Calculated properties

monoclinic zirconia (P2_1/c), Al-F pair (Al(Zr)–F(O)) by r2SCAN → lowest energy found relative to the nearest-neighbour configuration for defects 3.61 Å apart in charge state 0 0.48 eV, lowest energy found relative to the nearest-neighbour configuration for defects 3.75 Å apart in charge state 0 0.48 eV, lowest energy found relative to the nearest-neighbour configuration for defects 3.96 Å apart in charge state 0 0.45 eV, lowest energy found relative to the nearest-neighbour configuration for defects 4.31 Å apart in charge state 0 0.40 eV, lowest energy found relative to the nearest-neighbour configuration for defects 4.57 Å apart in charge state 0 0.45 eV, lowest energy found relative to the nearest-neighbour configuration for defects 4.81 Å apart in charge state 0 0.45 eV